DFT results

F6Na3Y (No. 146); a learned potential; height above the crystal of the lowest other structure that a search finds, as a learned potential, and not DFT, relaxes both: -20 meV per atom
H4SnTa5 (No. 115); a learned potential; height above the crystal of the lowest other structure that a search finds, as a learned potential, and not DFT, relaxes both: -29 meV per atom
Na2Si2O5 (Ccc2); a learned potential; height above the crystal of the lowest other structure that a search finds, as a learned potential, and not DFT, relaxes both: -16 meV per atom
SrRh2P2 (I4/mmm); a learned potential; height above the crystal of the lowest other structure that a search finds, as a learned potential, and not DFT, relaxes both: -37 meV per atom
Ta3SnH2 (P42/mmc); a learned potential; height above the crystal of the lowest other structure that a search finds, as a learned potential, and not DFT, relaxes both: 31 meV per atom